Q: What does DFT-PBEsol give for Rb₂PdF₃Br [Amm2, no. 38] (remark: doubtful)?
A: The hole mass (harmonic mean over directions) is 2.457 m_e.

Task: estimate the DFT (LDA) result for Mg₂SnSiAs₄ [I-4, no. 82].
Answer: hole mass (harmonic mean over directions) 0.233 m_e

Task: estimate the DFT-r2SCAN result for MgHg2Zn2Se5 [I-4m2].
Answer: hole mass (harmonic mean over directions) 0.229 m_e

Q: What does TM give for Cu2InAlS2Se2 [P1]?
A: The hole mass (harmonic mean over directions) is 0.472 m_e.

Q: What does rSCAN give for BeAg₂I₂Br₂ [Fmm2, no. 42] (remark: doubtful)?
A: The hole mass (harmonic mean over directions) is 1.074 m_e.

Q: What does DFT-PBEsol give for Ba₆SeTe₃S₂ [C2, no. 5]?
A: The hole mass (harmonic mean over directions) is 0.463 m_e.

Q: What does DFT-r2SCAN give for In₃P₂As [Pmm2, no. 25]?
A: The hole mass (harmonic mean over directions) is 0.129 m_e.

Q: What does DFT-PBEsol give for Li2CuAsS4 [I-42m] (remark: doubtful)?
A: The hole mass (harmonic mean over directions) is 0.851 m_e.